Computed values

formula & case & method & remark & Ta 4f7/2 core-level binding energy relative to EF (calibrated against one experimental peak) [eV] & binding energy offset of the tantalum 4f7/2 photoemission peak from the substrate's own peak [eV] \\
\hline
clean (110) surface of tantalum & surface Ta atom (bonded to 10 Ta, and to 6 C of the adsorbate; 0.2 Å above the adsorbate-free surface's top heavy atom) beside intact adsorbed aniline, coverage 0.81 × 10¹⁴ cm⁻² & RPBE ΔSCF on r2SCAN+rVV10 geometries & its lab check passed, but had no case like this & 22.66 & 1.10 \\